Ba2NiTe4O10Cl2 (P-1) was studied in r2SCAN+U, where its elastic stiffness constant C45 equals 7.6 GPa, its elastic stiffness constant C46 equals -9.0 GPa and its elastic stiffness constant C56 equals -8.8 GPa.

Nb2PtSe2S4 (No. 12) was studied in r2SCAN+rVV10, where its elastic stiffness constant C44 equals 28.4 GPa, its elastic stiffness constant C55 equals 18.5 GPa, its elastic stiffness constant C66 equals 8.7 GPa, its elastic stiffness constant C15 equals 3.8 GPa, its elastic stiffness constant C25 equals 4.8 GPa and its elastic stiffness constant C35 equals 22.5 GPa.

V2O5 (C2/m) was studied in r2SCAN+rVV10, where its elastic stiffness constant C44 equals 34.2 GPa, its elastic stiffness constant C55 equals 43.6 GPa, its elastic stiffness constant C66 equals 47.8 GPa, its elastic stiffness constant C15 equals 9.1 GPa, its elastic stiffness constant C25 equals -3.8 GPa and its elastic stiffness constant C35 equals -3.1 GPa.

Within r2SCAN, CaSc2Mg (No. 99) is found to have an elastic stiffness constant C11 of 68.3 GPa, an elastic stiffness constant C12 of 10.3 GPa, an elastic stiffness constant C13 of 34.8 GPa, an elastic stiffness constant C33 of 47.4 GPa, an elastic stiffness constant C44 of 37.9 GPa and an elastic stiffness constant C66 of 16.5 GPa.

Within r2SCAN, KNd(SO4)2 (No. 14) is found to have an elastic stiffness constant C44 of 30.9 GPa, an elastic stiffness constant C55 of 27.0 GPa, an elastic stiffness constant C66 of 22.6 GPa, an elastic stiffness constant C15 of 0.8 GPa, an elastic stiffness constant C25 of -1.2 GPa and an elastic stiffness constant C35 of 8.4 GPa.

CaIrO4 (P21) was studied in r2SCAN, where its elastic stiffness constant C11 equals 212 GPa, its elastic stiffness constant C12 equals 102 GPa, its elastic stiffness constant C13 equals 63.4 GPa, its elastic stiffness constant C22 equals 182 GPa, its elastic stiffness constant C23 equals 90.1 GPa and its elastic stiffness constant C33 equals 187 GPa.

defect chalcopyrite magnesium gallium selenide was studied in r2SCAN+rVV10, where its elastic stiffness constant C11 equals 57.8 GPa, its elastic stiffness constant C12 equals 25.6 GPa, its elastic stiffness constant C13 equals 35.1 GPa, its elastic stiffness constant C33 equals 58.2 GPa, its elastic stiffness constant C44 equals 33.6 GPa and its elastic stiffness constant C66 equals 26.8 GPa.

Within r2SCAN, CaCuP2O7 (P-1) is found to have an elastic stiffness constant C44 of 35.1 GPa, an elastic stiffness constant C55 of 37.8 GPa, an elastic stiffness constant C66 of 55.3 GPa, an elastic stiffness constant C14 of 4.2 GPa, an elastic stiffness constant C15 of 11.8 GPa and an elastic stiffness constant C16 of 11.6 GPa.

Within r2SCAN, NaCd2Zn2As3 (No. 166) is found to have an elastic stiffness constant C11 of 116 GPa, an elastic stiffness constant C12 of 38.0 GPa, an elastic stiffness constant C13 of 19.0 GPa, an elastic stiffness constant C33 of 56.9 GPa, an elastic stiffness constant C44 of 15.1 GPa and an elastic stiffness constant C14 of 1.4 GPa.

Within r2SCAN, LaMg9Ag3 (No. 12) is found to have an elastic stiffness constant C44 of 42.8 GPa, an elastic stiffness constant C55 of 16.5 GPa, an elastic stiffness constant C66 of 22.1 GPa, an elastic stiffness constant C15 of 1.0 GPa, an elastic stiffness constant C25 of -7.5 GPa and an elastic stiffness constant C35 of 2.1 GPa.

Ni5Zn3 (No. 65) was studied in r2SCAN, where its elastic stiffness constant C44 equals 97.1 GPa, its elastic stiffness constant C55 equals 124 GPa and its elastic stiffness constant C66 equals 122 GPa.

Within r2SCAN, pyrochlore-type PbTcO3 is found to have an elastic stiffness constant C11 of 246 GPa, an elastic stiffness constant C12 of 121 GPa and an elastic stiffness constant C44 of 89.0 GPa.

Bi2ScGaO6 (P21/c) was studied in r2SCAN, where its elastic stiffness constant C46 equals -3.8 GPa.

Within r2SCAN, CaAg2In (No. 194) is found to have an elastic stiffness constant C11 of 106 GPa, an elastic stiffness constant C12 of 51.8 GPa, an elastic stiffness constant C13 of 35.6 GPa, an elastic stiffness constant C33 of 86.9 GPa and an elastic stiffness constant C44 of 23.1 GPa.

Within r2SCAN+U, MnSO4·H2O (No. 15) is found to have an elastic stiffness constant C44 of 20.9 GPa, an elastic stiffness constant C55 of 30.8 GPa, an elastic stiffness constant C66 of 20.7 GPa, an elastic stiffness constant C15 of -26.3 GPa, an elastic stiffness constant C25 of -9.0 GPa and an elastic stiffness constant C35 of -6.5 GPa.

Cu12Sb3AsS16 (No. 38) was studied in r2SCAN, where its elastic stiffness constant C11 equals 127 GPa, its elastic stiffness constant C12 equals 41.5 GPa, its elastic stiffness constant C13 equals 65.4 GPa, its elastic stiffness constant C22 equals 126 GPa, its elastic stiffness constant C23 equals 64.8 GPa and its elastic stiffness constant C33 equals 103 GPa.

ThPt (Cmcm) was studied in r2SCAN, where its elastic stiffness constant C44 equals 53.3 GPa, its elastic stiffness constant C55 equals 21.8 GPa and its elastic stiffness constant C66 equals 11.9 GPa.

Within r2SCAN, Ni6ZnIn (No. 123) is found to have an elastic stiffness constant C11 of 306 GPa, an elastic stiffness constant C12 of 84.5 GPa, an elastic stiffness constant C13 of 157 GPa, an elastic stiffness constant C33 of 230 GPa, an elastic stiffness constant C44 of 117 GPa and an elastic stiffness constant C66 of 39.9 GPa.

Al17O21N3 (P1) was studied in r2SCAN, where its elastic stiffness constant C24 equals -14.4 GPa, its elastic stiffness constant C25 equals 2.5 GPa, its elastic stiffness constant C26 equals 3.1 GPa, its elastic stiffness constant C34 equals -11.2 GPa, its elastic stiffness constant C35 equals -1.4 GPa and its elastic stiffness constant C36 equals -0.2 GPa.

Within r2SCAN, Ti4SnGeC2 (No. 187) is found to have an elastic stiffness constant C11 of 295 GPa, an elastic stiffness constant C12 of 85.6 GPa, an elastic stiffness constant C13 of 86.1 GPa, an elastic stiffness constant C33 of 298 GPa and an elastic stiffness constant C44 of 114 GPa.

Within r2SCAN, trinickel boride (No. 82) is found to have an elastic stiffness constant C16 of 20.3 GPa.

Within r2SCAN, tetragonal gadolinium niobate (remark: elastically unstable) is found to have an elastic stiffness constant C16 of 51.1 GPa.

KYP2S6 (No. 2) was studied in r2SCAN, where its elastic stiffness constant C24 equals -6.6 GPa, its elastic stiffness constant C25 equals 3.2 GPa, its elastic stiffness constant C26 equals -4.4 GPa, its elastic stiffness constant C34 equals -5.4 GPa, its elastic stiffness constant C35 equals -7.1 GPa and its elastic stiffness constant C36 equals 1.5 GPa.

SrRu2Ga2C (P4/mmm) was studied in r2SCAN, where its elastic stiffness constant C11 equals 331 GPa, its elastic stiffness constant C12 equals 116 GPa, its elastic stiffness constant C13 equals 57.9 GPa, its elastic stiffness constant C33 equals 184 GPa, its elastic stiffness constant C44 equals 81.1 GPa and its elastic stiffness constant C66 equals 128 GPa.

Within r2SCAN+rVV10, Ca4YSe5 (I4/m) is found to have an elastic stiffness constant C16 of 15.4 GPa.

Within r2SCAN, barium aluminosilicate (No. 147) is found to have an elastic stiffness constant C15 of -6.7 GPa.

Within r2SCAN+U, AgNi2F6 (No. 2) is found to have an elastic stiffness constant C11 of 54.0 GPa, an elastic stiffness constant C12 of 43.7 GPa, an elastic stiffness constant C13 of 46.8 GPa, an elastic stiffness constant C22 of 138 GPa, an elastic stiffness constant C23 of 67.3 GPa and an elastic stiffness constant C33 of 126 GPa.

Within r2SCAN, CuRhF6 (P-31c) is found to have an elastic stiffness constant C11 of 109 GPa, an elastic stiffness constant C12 of 41.6 GPa, an elastic stiffness constant C13 of 58.9 GPa, an elastic stiffness constant C33 of 138 GPa, an elastic stiffness constant C44 of 58.3 GPa and an elastic stiffness constant C15 of 4.0 GPa.

Within r2SCAN+rVV10, Cs3In2Cl9 (R-3c) is found to have an elastic stiffness constant C11 of 36.4 GPa, an elastic stiffness constant C12 of 12.9 GPa, an elastic stiffness constant C13 of 9.0 GPa, an elastic stiffness constant C33 of 30.6 GPa, an elastic stiffness constant C44 of 7.8 GPa and an elastic stiffness constant C14 of 0.3 GPa.

Within r2SCAN, La3Pt4In2Ge2 (No. 164) is found to have an elastic stiffness constant C11 of 152 GPa, an elastic stiffness constant C12 of 102 GPa, an elastic stiffness constant C13 of 71.2 GPa, an elastic stiffness constant C33 of 98.6 GPa, an elastic stiffness constant C44 of 33.7 GPa and an elastic stiffness constant C14 of -1.6 GPa.

YRhF7 (No. 14) was studied in r2SCAN, where its elastic stiffness constant C46 equals -21.4 GPa.

Within r2SCAN, AgCu2MgO2(SeO4)2 (No. 1) is found to have an elastic stiffness constant C24 of -22.3 GPa, an elastic stiffness constant C25 of 7.0 GPa, an elastic stiffness constant C26 of 2.6 GPa, an elastic stiffness constant C34 of -15.9 GPa, an elastic stiffness constant C35 of 19.3 GPa and an elastic stiffness constant C36 of -11.2 GPa.